First-principles data

Task: estimate the PBEsol result for NaScS₂ [#166].
Answer: computed band gap 1.56 eV

Q: What does DD-PBE0 give for Rb₄H₄TeS₃ [#8]?
A: The computed band gap is 3.23 eV.